Simulation summary

We ran r2SCAN meta-GGA on diffusion of the pair of substitutional S and a vacancy on Al sites along the (211) twin boundary in θ-CuAl2 (remark: not checked against measurements; a lower path may exist) and found that its migration barrier (along [01-1]) is 0.92 eV, its migration barrier (in the plane, perpendicular to [01-1]) is 0.92 eV, its migration barrier in the easiest direction minus the bulk's is 0.02 eV and its migration barrier in the easiest direction minus the bulk's, plus the segregation energy is -0.55 eV.
We ran RPBE on r2SCAN geometries on Si migration by the interstitial mechanism in TaB2 (P6/mmm) (remark: not checked against measurements; a lower path may be missing) and found that its migration barrier (within the (001) plane) is 3.50 eV, its upper bound on the migration barrier (in all three dimensions) is 3.65 eV, its solution energy at the highest saddle (against bulk Si) is 11.07 eV and its migration barrier as a true interstitial, never resting on a host atom's site is 0.42 eV.
We ran r2SCAN meta-GGA on interstitial beryllium (Beᵢ) diffusion in orthorhombic IrSi (Pnma) (short axis b, intermediate axis a, long axis c) (remark: not checked against measurements) and found that its migration barrier (in all three dimensions) is 1.64 eV and its solution energy at the highest saddle (against bulk Be) is 1.54 eV.
We ran PBEsol on r2SCAN geometries on Cr migration by the vacancy mechanism in PtAl2 (Fm-3m) (on Al's site, paired with a vacancy of Al) (remark: not checked against measurements; activation energies built on it missed their lab check) and found that its migration barrier (in all three dimensions) is 0.93 eV and its top of the highest hop in which the guest moves (above the lowest guest-vacancy pair) is 0.85 eV.
When vacancy-mediated migration of manganese in tetragonal Al₃Nb (I4/mmm) (on the Al sublattice, in a pair with one Al vacancy) is calculated with r2SCAN meta-GGA (remark: not checked against measurements; activation energies built on it missed their lab check), the migration barrier (within the (001) plane) is 1.19 eV, the upper bound on the migration barrier (in all three dimensions) is 1.49 eV and the top of the highest hop in which the guest moves (above the lowest guest-vacancy pair) is 1.19 eV.
We ran RPBE on r2SCAN geometries on vacancy-mediated migration of hafnium in cubic AlIr (Pm-3m) (on the Al sublattice, in a pair with one Al vacancy) (remark: not checked against measurements; activation energies built on it missed their lab check) and found that its migration barrier (in all three dimensions) is 3.19 eV and its top of the highest hop in which the guest moves (above the lowest guest-vacancy pair) is 3.19 eV.
We ran RPBE on r2SCAN geometries on Zn migration by the vacancy mechanism in CoSi2 (Fm-3m) (on Si's site, paired with a vacancy of Si) (remark: not checked against measurements; a structure wasn't relaxed in its final electronic state; an upper bound; activation energies built on it missed their lab check) and found that its migration barrier (in all three dimensions) is 1.29 eV and its top of the highest hop in which the guest moves (above the lowest guest-vacancy pair) is 0.80 eV.
We ran GGA-PBEsol on vacancy-mediated vanadium diffusion on the tungsten sublattice in cubic W (Im-3m) (path: the lowest for long-range travel) and found that its migration barrier is 1.83 eV.
When vacancy-mediated migration of rhodium in hexagonal NbN (P-6m2) (on the N sublattice, in a pair with one N vacancy) is calculated with RPBE on r2SCAN geometries (remark: not checked against measurements; an upper bound; activation energies built on it missed their lab check), the migration barrier (within the (001) plane) is 3.08 eV, the upper bound on the migration barrier (in all three dimensions) is 3.87 eV and the top of the highest hop in which the guest moves (above the lowest guest-vacancy pair) is 0.60 eV.
When Sn migration by the vacancy mechanism in Ti2AlC (P63/mmc) (on Al's site, paired with a vacancy of Al) is calculated with r2SCAN meta-GGA (remark: not checked against measurements; activation energies built on it missed their lab check), the migration barrier (within the (001) plane) is 0.89 eV and the top of the highest hop in which the guest moves (above the lowest guest-vacancy pair) is 0.79 eV.
When diffusion of the pair of substitutional Mg and a vacancy on Si sites along the Σ11 (113)[1-10] symmetric tilt grain boundary in fluorite NiSi2 is calculated with RPBE (remark: not checked against measurements), the migration barrier (along [1-10]) is 1.97 eV, the migration barrier (along [33-2]) is 2.58 eV, the migration barrier in the easiest direction minus the bulk's is 0.78 eV and the migration barrier in the easiest direction minus the bulk's, plus the segregation energy is -0.58 eV.
When vacancy-mediated migration of lanthanum in hexagonal Ti (P6₃/mmc) (on the Ti sublattice, in a pair with one Ti vacancy) is calculated with r2SCAN meta-GGA (remark: not checked against measurements), the migration barrier (within the (001) plane) is 1.26 eV, the upper bound on the migration barrier (in all three dimensions) is 1.32 eV, the top of the highest hop in which the guest moves (above the lowest guest-vacancy pair) is 1.26 eV and the solute-vacancy binding energy (positive if they attract) is 1.21 eV.
We ran r2SCAN meta-GGA on Cr migration by the interstitial mechanism in zinc-blende GaAs (F-43m) (path: the lowest for long-range travel, charge +1) and found that its migration barrier is 0.46 eV.
We ran optB86b-vdW on r2SCAN geometries on Pd migration by the vacancy mechanism in Ni2Al3 (P-3m1) (on Al's site, paired with a vacancy of Al) (remark: not checked against measurements; activation energies built on it missed their lab check) and found that its migration barrier (within the (001) plane) is 1.30 eV, its upper bound on the migration barrier (in all three dimensions) is 1.89 eV and its top of the highest hop in which the guest moves (above the lowest guest-vacancy pair) is 1.30 eV.
We ran optB86b-vdW on r2SCAN geometries on Sn migration by the interstitial mechanism in Pd2Si (P-62m) (remark: not checked against measurements; a lower, disordered structure isn't counted) and found that its migration barrier (along [001]) is 2.77 eV, its migration barrier (in all three dimensions) is 2.92 eV and its solution energy at the highest saddle (against bulk Sn) is 3.47 eV.
When vacancy-mediated migration of lithium in hexagonal TaN (P-62m) (on the Ta sublattice, in a pair with one Ta vacancy) is calculated with r2SCAN meta-GGA (remark: not checked against measurements; a structure wasn't relaxed in its final electronic state; activation energies built on it missed their lab check), the migration barrier (within the (001) plane) is 4.07 eV, the upper bound on the migration barrier (in all three dimensions) is 4.55 eV and the top of the highest hop in which the guest moves (above the lowest guest-vacancy pair) is 1.27 eV.
We ran HSE06 on r2SCAN geometries on interstitial silver (Agᵢ) diffusion in hexagonal MoP (P-6m2) (remark: not checked against measurements; a hybrid on so coarse a k-mesh is unreliable in a metal) and found that its migration barrier (within the (001) plane) is 0.97 eV.
We ran optB86b-vdW on r2SCAN geometries on vacancy-mediated migration of osmium in cubic Mo (Im-3m) (on the Mo sublattice, in a pair with one Mo vacancy) (remark: not checked against measurements) and found that its migration barrier (in all three dimensions) is 1.16 eV, its top of the highest hop in which the guest moves (above the lowest guest-vacancy pair) is 1.16 eV and its solute-vacancy binding energy (positive if they attract) is 0.35 eV.
We ran PBEsol on r2SCAN geometries on Cd migration by the interstitial mechanism in MoSi2 (I4/mmm) (remark: not checked against measurements; a lower, disordered structure isn't counted) and found that its migration barrier (within the (001) plane) is 1.06 eV and its upper bound on the migration barrier (in all three dimensions) is 3.45 eV.
We ran GGA-PBEsol on diffusion of the B interstitial or interstitialcy in bulk diamond-cubic Si (charge +1) (remark: not checked against measurements; no finite-size charge correction) and found that its migration barrier is 1.13 eV.
When Ga migration by the vacancy mechanism in Re (P63/mmc) (on Re's site, paired with a vacancy of Re) is calculated with optB86b-vdW on r2SCAN geometries (remark: not checked against measurements), the migration barrier (in all three dimensions) is 1.77 eV, the top of the highest hop in which the guest moves (above the lowest guest-vacancy pair) is 0.97 eV and the solute-vacancy binding energy (positive if they attract) is 0.29 eV.
When interstitial iridium (Irᵢ) diffusion in trigonal V₂N (P-31m) is calculated with RPBE on r2SCAN geometries (remark: not checked against measurements), the migration barrier (within the (001) plane) is 2.67 eV, the upper bound on the migration barrier (in all three dimensions) is 3.18 eV and the solution energy at the highest saddle (against bulk Ir) is 7.03 eV.
When Mg migration by the interstitial mechanism in NbSi2 (P6222) is calculated with RPBE on r2SCAN geometries (remark: not checked against measurements), the migration barrier (along [001]) is 0.93 eV, the migration barrier (in all three dimensions) is 1.14 eV and the solution energy at the highest saddle (against bulk Mg) is 5.34 eV.
When S migration by the interstitial mechanism in rhombohedral LaAlO3 (R-3c) (path: the lowest for long-range travel along one line, charge +2) is calculated with r2SCAN meta-GGA (remark: an unconfirmed saddle; not checked against measurements), the migration barrier is 1.80 eV.
When diffusion of the interstitial O along the coincidence interface of C54 TiSi2(001) with N-terminated TiN(111) (surface cells 7:19, twist θ = 4.2°, ε(TiN) = -3.1% and -3.6%, a < b < c) is calculated with GGA-PBEsol (remark: the same calculation in r2SCAN missed its lab check; an idealized interface; some host atoms leave their sites in the lowest form), the migration barrier (along [110]) is 1.26 eV, the migration barrier (in the plane, perpendicular to [110]) is 1.26 eV, the migration barrier in the easiest direction minus the bulk's is 0.90 eV and the migration barrier in the easiest direction minus the bulk's, plus the segregation energy is -1.54 eV.
When vacancy-mediated migration of indium in hexagonal WC (P-6m2) (on the C sublattice, in a pair with one C vacancy) is calculated with PBEsol on r2SCAN geometries (remark: not checked against measurements; an upper bound; activation energies built on it missed their lab check), the migration barrier (within the (001) plane) is 3.19 eV, the upper bound on the migration barrier (in all three dimensions) is 5.23 eV and the top of the highest hop in which the guest moves (above the lowest guest-vacancy pair) is 2.34 eV.
When vacancy-mediated migration of gold in orthorhombic TiSi₂ (Cmcm) (substituting for Si, with an Si vacancy partner, cell setting a < c < b) is calculated with optB86b-vdW on r2SCAN geometries (remark: not checked against measurements; activation energies built on it missed their lab check), the migration barrier (within the (010) plane) is 0.91 eV, the upper bound on the migration barrier (in all three dimensions) is 2.24 eV and the top of the highest hop in which the guest moves (above the lowest guest-vacancy pair) is 0.91 eV.
When vacancy-mediated migration of titanium in cubic Al₂Au (Fm-3m) (on the Al sublattice, in a pair with one Al vacancy) is calculated with optB86b-vdW on r2SCAN geometries (remark: not checked against measurements; activation energies built on it missed their lab check), the migration barrier (in all three dimensions) is 1.00 eV and the top of the highest hop in which the guest moves (above the lowest guest-vacancy pair) is 0.92 eV.
When interstitial boron (Bᵢ) diffusion in 3C-GaP (path: the lowest for long-range travel, charge -1) is calculated with HSE06 hybrid DFT (remark: not checked against measurements), the migration barrier is 0.88 eV.
When interstitial antimony (Sbᵢ) diffusion in tetragonal Ta₄N₃ (I4/mmm) (rock-salt (B1) derivative with ordered vacancies) is calculated with PBEsol on r2SCAN geometries (remark: not checked against measurements; a lower path may be missing), the migration barrier (within the (001) plane) is 4.36 eV, the upper bound on the migration barrier (in all three dimensions) is 5.18 eV and the solution energy at the highest saddle (against bulk Sb) is 12.11 eV.
When diffusion of the pair of substitutional Ag and a vacancy on Ru sites along the Σ5 (310)[001] symmetric tilt grain boundary in CsCl-type RuAl is calculated with GGA-PBEsol (remark: not checked against measurements; a path might leave an antisite behind), the migration barrier (along [1-30]) is 4.37 eV, the migration barrier in the easiest direction minus the bulk's is 0.63 eV and the migration barrier in the easiest direction minus the bulk's, plus the segregation energy is -0.81 eV.
We ran PBEsol on r2SCAN geometries on vacancy-mediated migration of chromium in hexagonal TaSi₂ (P6₂22) (on the Ta sublattice, in a pair with one Ta vacancy) (remark: not checked against measurements; an upper bound; a lower path may be missing; activation energies built on it missed their lab check) and found that its migration barrier (along [010]) is 5.99 eV, its upper bound on the migration barrier (in all three dimensions) is 5.99 eV and its top of the highest hop in which the guest moves (above the lowest guest-vacancy pair) is 5.99 eV.